First-principles data

[HSE06 on r2SCAN geometries] amorphous 2:3:1 indium-gallium-zinc oxide, Zn atom (bonded to 4 O; 3.82 Å from the defect) at an O vacancy (charge +2; the missing O was bonded to 1 In and 2 Ga; nearest metals Ga at 2.2 Å, In at 2.3 Å, Ga at 2.4 Å, Ga at 3.4 Å and Zn at 3.5 Å) (remark: such values missed their lab check; a learned potential made the glass): ⁶⁷Zn quadrupole coupling constant (C_Q) = 13.2 MHz
[ωB97X-D3(BJ)] gaseous MoOCl3, name: trichlorooxomolybdenum: stockholder (Hirshfeld) charge on Mo = 0.76 e, stockholder (Hirshfeld) charge on O = -0.27 e, net charge on each Cl atom from Hirshfeld population analysis = -0.16 e, Mo Hirshfeld spin population = 0.76, O Hirshfeld spin population = -0.01, lowest Hirshfeld spin population (Nα − Nβ) on one Cl atom = 0.07
[HSE] tetragonal (P42/nmc) Hf0.5Zr0.5O2 with Dy on 18.8% of the cation sites and compensating vacancies on 4.69% of the O sites, stress-free, one quasi-random Hf13Zr13Dy6O61 cell (remark: the same calculation in r2SCAN+rVV10 missed its lab check; the tetragonal cell is distorted, and is tetragonal only on average; nearer to cubic than to tetragonal): one third of the trace of the static dielectric tensor at fixed strain = 28.9, ε_min^S (static, smallest principal value) = 25.7, middle principal static relative permittivity at fixed strain = 26.8, maximum principal value of the clamped static dielectric tensor (constant strain) = 34.2
[r²SCAN] amorphous InGaZnO₄ generated with a cooling rate of 3 K/ps, O atom (of a hydroxyl; neighbours In at 2.13 Å (which has 6 O), Zn at 2.29 Å (5 O), In at 2.35 Å (6 O); H at 1.002 Å; 1.0 Å from the defect) at interstitial H (charge -1; as a hydroxyl; nearest metals Ga at 2.4 Å, Zn at 2.6 Å, Ga at 2.6 Å, In at 2.7 Å and In at 2.9 Å) (remark: not checked against measurements; a learned potential made the glass; metals trap two of the electrons, and in HSE06 such forms are almost never as stable as charge +1; includes a lasting rearrangement of the glass; without the cell's charged background, about 0.2 eV higher per unit of positive charge; with the core hole its sign may differ): initial-state O 1s core-level binding energy shift relative to the O average in the defect-free film = -0.05 eV, O 1s binding energy shift without final-state effects, relative to the same atom in the absence of the defect = 0.15 eV